| crystal | system | theory | remark | ¹⁷O quadrupolar coupling constant C_Q [MHz] | quadrupolar asymmetry parameter η$_Q$ |
|---|---|---|---|---|---|
| amorphous InGaZnO4 of low density (5.24 g/cm³) | O atom (bonded to 2 In, 1 Ga and 1 Zn; 2.87 Å from the defect) at interstitial H (charge -1; as H on metal; nearest metals Zn at 1.8 Å, In at 1.9 Å, Zn at 2.7 Å, Ga at 2.7 Å and In at 2.8 Å) | r2SCAN | such values missed their lab check; a learned potential made the glass; usually not the lowest form at this charge; includes a lasting rearrangement of the glass | 2.51 | 0.60 |